Simulation summary

Mo5Ni2 (C2/m) by HSE06 => calculated bandgap energy 0.00 eV
MgC2 (P42/mnm) by PBEsol => cell volume per atom 12.6 Å³/atom